compound	symmetry	method	remark	mean electron mass [m_e]
Zn3Mg3Se4Te2	P3m1, no. 156	AM05	-	0.16
ZrCa6S8	Fm-3m, no. 225	MVS	-	0.69
GaNaSe2	I-42d, no. 122	DFT-LDA	-	0.19
ordered In0.5Al0.5S0.5Se0.5	Pm, no. 6	rVV10	-	0.15
ScInY2N4	C2/m	HISS	-	0.38
LiCsTe	P-6m2, no. 187	GGA-PBEsol	-	0.28
ordered Ca2Zn0.5Cd0.5As2	Cm, no. 8	r²SCAN	doubtful	0.17
Zn2SnGeN4	Pc	TM	-	0.11
ZnLiKTe2	I-4m2, no. 119	r²SCAN	-	0.20
BiNO2F6	Cmmm, no. 65	DFT-LDA	-	0.96
CdMg5TeS2Se3	Pmm2, no. 25	revTPSS	-	0.29
InAlSSe2	Cc, no. 9	r²SCAN	-	0.25